Simulation summary

BEEF-vdW run on Cd3S2Se (P63mc) finished: theoretical E_g (direct) = 0.742 eV
SevenNet-0 (machine-learned potential) run on ordered InAs0.25P0.75 (Cm, monoclinic) finished: lowest optical phonon frequency at Γ (imaginary shown as negative) = 59.46 cm^-1